Calculated properties

Calculations on orthorhombic Cu5Pd4 (Immm) with r2SCAN meta-GGA yield a cell volume per atom of 13.1 Å3/atom.